Simulation summary

(010)-oriented Mn₅O₁₂Si surface in P1̄, triclinic | r2SCAN+U | surface energy σ 1.49 J m-2
(100)-oriented BePd surface in P2₁3, cubic | r2SCAN | surface energy σ 1.69 J m-2
V2P in P-62m, (10-10) surface | r2SCAN | surface energy σ 2.26 J m-2
(101̄)-oriented Nb₂Te₄V surface in P2₁/m, monoclinic | r2SCAN+rVV10 | surface energy σ 0.68 J m-2
Ba4Bi2Te in I-42d, (312) surface | r2SCAN | surface energy σ 0.53 J m-2
(101)-oriented ReSiTa₂ surface in P4₂/nbc, tetragonal | r2SCAN | surface energy σ 2.66 J m-2
(211)-oriented Co₄MnV₃ surface in Im3̄m, cubic | r2SCAN+rVV10 | surface energy σ 3.27 J m-2
(312̄)-oriented BiSrTe₄Tl₃ surface in Cm, monoclinic | r2SCAN+rVV10 | surface energy σ 0.31 J m-2
(101̄4)-oriented chromium borate surface in R3̄c, rhombohedral | r2SCAN+U | surface energy σ 1.21 J m-2
(001)-oriented B₁₂Ni₄SiTi₇ surface in Pmmm, orthorhombic, different cut, spin-unpolarized | r2SCAN | surface energy σ 2.52 J m-2
(111)-oriented FeGeMo surface in F4̄3m, cubic, NSP calculation | r2SCAN+rVV10 | surface energy σ 2.81 J m-2
K2Sr3Si8 in P-43m, (110) surface | r2SCAN (remark: may be polar) | surface energy σ 0.45 J m-2
NaZnBi in Pnma, (013) surface | r2SCAN+rVV10 | surface energy σ 0.45 J m-2
RbK2LiGe2Si2 in Pnma, (012) surface | r2SCAN (remark: perhaps lowered by a distortion) | surface energy σ 0.35 J m-2
(100)-oriented BaLa₂Se₄ surface in I4̄2d, tetragonal | r2SCAN (remark: may be polar) | surface energy σ 0.78 J m-2
Ca3YAlTi3O12 in P1, (010) surface | r2SCAN | surface energy σ 1.40 J m-2